Simulation summary

wurtzite ZnO, substitutional manganese impurity at the zinc site, charge +2, spin 3/2, about Cs symmetry, nucleus: O with 1 Mn at 1.82 Å and 3 Zn at 2.04 to 2.12 Å, 1.82 Å from the atom with the most spin, mean of 2 alike by PBEsol on HSE06 geometries → isotropic ¹⁷O hyperfine coupling a -12.0 MHz, axial ¹⁷O hyperfine coupling b (A∥ = a + 2b) -3.94 MHz, quadrupole coupling eQVzz/h of ¹⁷O -1.59 MHz, net spin on the atom (in its Voronoi cell) 0.094 electrons
monoclinic HfO$_{2}$, substitutional cobalt impurity at the hafnium site, charge -1, spin 2, about C1 symmetry, nucleus: O with 3 Hf at 2.12 to 2.21 Å and 1 Co at 2.26 Å, 2.26 Å from the atom with the most spin by HSE06 → isotropic ¹⁷O hyperfine coupling a -8.48 MHz, axial ¹⁷O hyperfine coupling b (A∥ = a + 2b) -2.77 MHz, quadrupole coupling eQVzz/h of ¹⁷O -1.12 MHz, field-gradient asymmetry η 0.43, net spin on the atom (in its Voronoi cell) 0.054 electrons, net s spin on the atom (in its PAW sphere) 0.004 electrons
alpha-quartz SiO2 (P3221), F on O's site next to P on Si's site, charge +1, spin 1/2, about C1 symmetry, nucleus: O with 1 P at 1.55 Å and 1 Si at 1.68 Å, 1.55 Å from the atom with the most spin by r²SCAN on HSE06 geometries (remark: this charge is never the stable one; in a test radical the isotropic part was over 25% off the all-electron value) → isotropic ¹⁷O hyperfine coupling a -43.7 MHz, axial ¹⁷O hyperfine coupling b (A∥ = a + 2b) -19.8 MHz
quartz-type GeO$_{2}$, substitutional fluorine impurity at the oxygen site, charge 0, spin 1/2, about C1 symmetry, nucleus: O with 2 Ge at 1.73 to 1.78 Å, 1.78 Å from the atom with the most spin by HSE06 (remark: this charge is never the stable one) → isotropic ¹⁷O hyperfine coupling a -86.4 MHz, axial ¹⁷O hyperfine coupling b (A∥ = a + 2b) -13.8 MHz, quadrupole coupling eQVzz/h of ¹⁷O -7.54 MHz, field-gradient asymmetry η 0.45, net spin on the atom (in its Voronoi cell) 0.084 electrons, net s spin on the atom (in its PAW sphere) 0.010 electrons